Calculated properties

amorphous In-Ga-Zn oxide (In:Ga:Zn = 1:1:4), Zn atom (bonded to 4 O; 2.74 Å from the defect) at interstitial H (charge -1; as a hydroxyl; nearest metals Zn at 2.2 Å, Zn at 2.7 Å, In at 2.7 Å, Zn at 2.7 Å and Zn at 2.8 Å) / LAK on r²SCAN geometries (remark: such values missed their lab check; a learned potential made the glass; it may ionize in a larger cell; metals trap two of the electrons, and in HSE06 such forms are almost never as stable as charge +1) / quadrupole coupling C_Q of ⁶⁷Zn 14.8 MHz
InGaZnO4 (amorphous, low density, 5.53 g/cm³), Zn atom (bonded to 4 O at 1.93 to 2.02 Å), defect-free, quenched sample 6 / r²SCAN with semicore states (remark: such values missed their lab check; a learned potential made the glass) / quadrupole coupling C_Q of ⁶⁷Zn -27.4 MHz
amorphous In-Zn mixed oxide with a molar In-to-Zn ratio of 1:3, Zn atom (bonded to 4 O; 3.42 Å from the defect) at interstitial H (charge -1; as a hydroxyl; nearest metals Zn at 2.3 Å, Zn at 2.4 Å, Zn at 2.5 Å, Zn at 2.7 Å and Zn at 2.9 Å) / r2SCAN (remark: such values missed their lab check; a learned potential made the glass; it may ionize in a larger cell; metals trap two of the electrons, and in HSE06 such forms are almost never as stable as charge +1; includes a lasting rearrangement of the glass) / quadrupole coupling C_Q of ⁶⁷Zn 35.2 MHz / field-gradient asymmetry η 0.63
In-Ga-Zn oxide (amorphous, 2:1:1 metal atomic ratio), Zn atom (bonded to 4 O; 3.17 Å from the defect) at an O vacancy holding one H (charge +1; as H on metal; the missing O was bonded to 1 In and 2 Ga; nearest metals Ga at 1.8 Å, In at 2.0 Å, Ga at 2.7 Å, Zn at 3.2 Å and In at 3.3 Å) / r2SCAN (remark: such values missed their lab check; a learned potential made the glass; the sign means little, as η is near 1) / quadrupole coupling C_Q of ⁶⁷Zn 25.5 MHz / field-gradient asymmetry η 0.98
amorphous In-Ga-Zn oxide (In:Ga:Zn = 5:1:6), Zn atom (bonded to 4 O; 3.66 Å from the defect) at an O vacancy holding one H (charge -1; as H on metal; the missing O was bonded to 3 In; nearest metals In at 1.9 Å, In at 2.2 Å, In at 2.4 Å, In at 2.5 Å and Ga at 3.6 Å) / r2SCAN (remark: such values missed their lab check; a learned potential made the glass; it may ionize in a larger cell; metals trap two of the electrons, and in HSE06 such forms are almost never as stable as charge +1; includes a lasting rearrangement of the glass) / quadrupole coupling C_Q of ⁶⁷Zn 14.5 MHz / field-gradient asymmetry η 0.86
In-Ga-Zn oxide (amorphous, 5:1:3 metal atomic ratio), Zn atom (bonded to 4 O; 3.64 Å from the defect) at an O vacancy holding one H (charge -1; as H on metal; the missing O was bonded to 3 In and 1 Zn; nearest metals In at 1.9 Å, Zn at 2.3 Å, In at 2.3 Å, In at 2.5 Å and In at 3.7 Å) / HSE06 on r²SCAN geometries (remark: such values missed their lab check; a learned potential made the glass; it may ionize in a larger cell; metals trap two of the electrons, and in HSE06 such forms are almost never as stable as charge +1) / quadrupole coupling C_Q of ⁶⁷Zn 21.5 MHz
In-Ga-Zn oxide (amorphous, 3:1:2 metal atomic ratio), Zn atom (bonded to 5 O; 3.41 Å from the defect) at interstitial H (charge -1; as a hydroxyl; nearest metals Zn at 2.3 Å, Zn at 2.5 Å, In at 2.6 Å, In at 2.6 Å and In at 2.9 Å) / HSE06 on r²SCAN geometries (remark: such values missed their lab check; a learned potential made the glass; it may ionize in a larger cell; metals trap two of the electrons, and in HSE06 such forms are almost never as stable as charge +1) / quadrupole coupling C_Q of ⁶⁷Zn -23.5 MHz
In-Ga-Zn oxide (amorphous, 2:1:2 metal atomic ratio), Zn atom (bonded to 4 O; 3.54 Å from the defect) at an O vacancy holding one H (charge +1; as H on metal; the missing O was bonded to 1 In, 1 Ga and 2 Zn; nearest metals Zn at 2.0 Å, Zn at 2.0 Å, Ga at 2.2 Å, In at 2.9 Å and Zn at 3.1 Å) / HSE06 on r²SCAN geometries (remark: such values missed their lab check; a learned potential made the glass; includes a lasting rearrangement of the glass) / quadrupole coupling C_Q of ⁶⁷Zn -30.9 MHz
amorphous Ga-Zn mixed oxide with a molar Ga-to-Zn ratio of 2:1, Zn atom (bonded to 3 O; to 4 O without the defect; 2.48 Å from the defect) at an O vacancy holding one H (charge -1; as H on metal; the missing O was bonded to 2 Ga and 2 Zn; nearest metals Ga at 1.1 Å, Ga at 1.7 Å, Zn at 2.5 Å, Ga at 3.2 Å and Zn at 3.4 Å) / r2SCAN (remark: such values missed their lab check; a learned potential made the glass; metals trap two of the electrons, and in HSE06 such forms are almost never as stable as charge +1; includes a lasting rearrangement of the glass) / quadrupole coupling C_Q of ⁶⁷Zn 42.8 MHz / field-gradient asymmetry η 0.43
amorphous In-Zn mixed oxide with a molar In-to-Zn ratio of 1:2, Zn atom (bonded to 4 O at 1.91 to 1.98 Å), defect-free, quenched sample 1 / r²SCAN with semicore states (remark: such values missed their lab check; a learned potential made the glass) / quadrupole coupling C_Q of ⁶⁷Zn 13.9 MHz
amorphous In-Zn mixed oxide with a molar In-to-Zn ratio of 1:5, Zn atom (bonded to 4 O; 3.86 Å from the defect) at interstitial H (charge -1; as H on metal; nearest metals Zn at 1.7 Å, Zn at 1.9 Å, Zn at 2.3 Å, Zn at 2.6 Å and Zn at 3.1 Å) / HSE06 on r²SCAN geometries (remark: such values missed their lab check; a learned potential made the glass; usually not the lowest form at this charge) / quadrupole coupling C_Q of ⁶⁷Zn 29.8 MHz
amorphous Ga-Zn mixed oxide with a molar Ga-to-Zn ratio of 1:2, Zn atom (bonded to 4 O; 3.11 Å from the defect) at an O vacancy holding one H (charge +1; as H on metal; the missing O was bonded to 2 Ga and 1 Zn; nearest metals Ga at 1.7 Å, Zn at 2.9 Å, Ga at 3.0 Å, Zn at 3.4 Å and Zn at 3.4 Å) / r2SCAN (remark: such values missed their lab check; a learned potential made the glass) / quadrupole coupling C_Q of ⁶⁷Zn -18.2 MHz / field-gradient asymmetry η 0.47
In-Ga-Zn oxide (amorphous, 1:3:6 metal atomic ratio), Zn atom (neighbours O at 1.97, 2.04 and 2.12 Å; H at 1.58 Å; nearest metal Zn at 2.78 Å; 1.58 Å from the defect) at an O vacancy holding two H (charge 0; as two H on metals; the missing O was bonded to 1 Ga and 3 Zn; nearest metals Ga at 1.9 Å, Zn at 2.0 Å, Zn at 2.0 Å, Zn at 2.3 Å and Ga at 3.4 Å) / LAK on r²SCAN geometries (remark: such values missed their lab check; a learned potential made the glass; the sign means little, as η is near 1) / quadrupole coupling C_Q of ⁶⁷Zn 35.1 MHz / field-gradient asymmetry η 0.88
In-Ga-Zn oxide (amorphous, 3:1:1 metal atomic ratio), Zn atom (bonded to 5 O; to 4 O without the defect; 3.71 Å from the defect) at an O vacancy (charge 0; the missing O was bonded to 2 In and 1 Zn; nearest metals In at 1.7 Å, Zn at 1.8 Å, In at 1.9 Å, In at 3.3 Å and Zn at 3.3 Å) / LAK on r²SCAN geometries (remark: such values missed their lab check; a learned potential made the glass; it may ionize in a larger cell; includes a lasting rearrangement of the glass) / quadrupole coupling C_Q of ⁶⁷Zn -16.1 MHz
In-Ga-Zn oxide (amorphous, 2:3:1 metal atomic ratio), Zn atom (bonded to 4 O; 3.22 Å from the defect) at an O vacancy holding one H (charge -1; as H on metal; the missing O was bonded to 1 In and 2 Ga; nearest metals Ga at 2.0 Å, In at 2.1 Å, Ga at 2.2 Å, Ga at 2.6 Å and Ga at 3.4 Å) / HSE06 on r²SCAN geometries (remark: such values missed their lab check; a learned potential made the glass; it may ionize in a larger cell; metals trap two of the electrons, and in HSE06 such forms are almost never as stable as charge +1) / quadrupole coupling C_Q of ⁶⁷Zn 17.1 MHz
In-Ga-Zn oxide (amorphous, 1:2:1 metal atomic ratio), Zn atom (bonded to 4 O; 3.83 Å from the defect) at an O vacancy holding one H (charge -1; as H on metal; the missing O was bonded to 3 Ga; nearest metals In at 1.6 Å, Zn at 1.7 Å, In at 2.6 Å, Ga at 2.7 Å and Zn at 3.9 Å) / HSE06 on r²SCAN geometries (remark: such values missed their lab check; a learned potential made the glass; metals trap two of the electrons, and in HSE06 such forms are almost never as stable as charge +1) / quadrupole coupling C_Q of ⁶⁷Zn -28.6 MHz
amorphous In-Zn mixed oxide with a molar In-to-Zn ratio of 1:1, Zn atom (bonded to 4 O at 1.90 to 2.13 Å), defect-free, quenched sample 3 / r²SCAN with semicore states (remark: such values missed their lab check; a learned potential made the glass) / quadrupole coupling C_Q of ⁶⁷Zn 24.9 MHz
In-Ga-Zn oxide (amorphous, 1:1:2 metal atomic ratio), Zn atom (bonded to 4 O; 3.21 Å from the defect) at an O vacancy holding two H (charge +2; as one H on metal and a hydroxyl; the missing O was bonded to 3 In and 1 Zn; nearest metals Zn at 1.9 Å, In at 2.0 Å, In at 2.3 Å, In at 2.9 Å and Zn at 3.7 Å) / HSE06 on r²SCAN geometries (remark: such values missed their lab check; a learned potential made the glass; the sign means little, as η is near 1) / quadrupole coupling C_Q of ⁶⁷Zn -11.4 MHz
In-Ga-Zn oxide (amorphous, 1:3:2 metal atomic ratio), Zn atom (bonded to 5 O; 2.42 Å from the defect) at interstitial H (charge -1; as a hydroxyl; nearest metals Zn at 2.4 Å, In at 2.7 Å, Ga at 2.7 Å, Zn at 2.7 Å and In at 2.8 Å) / r2SCAN (remark: such values missed their lab check; a learned potential made the glass; metals trap two of the electrons, and in HSE06 such forms are almost never as stable as charge +1; includes a lasting rearrangement of the glass) / quadrupole coupling C_Q of ⁶⁷Zn 18.5 MHz / field-gradient asymmetry η 0.34